Compound  Symmetry  Theory  Remark  Result  experiment
NiN2O2F4  C2/m  HSE06  -  calculated least direct gap 2.44 eV  -
Co2O3  C2/m  HSE06  -  calculated band gap 2.72 eV  Co2O3 (phase not stated): band gap 1.8 eV (approximate value)
Cu5Zr3  Cmce  r2SCAN  the magnetic order is undecided  magnetic moment 0.00 μB/atom  -
barium digermanide  P-3m1  r2SCAN  -  formation energy -0.61 eV/atom  -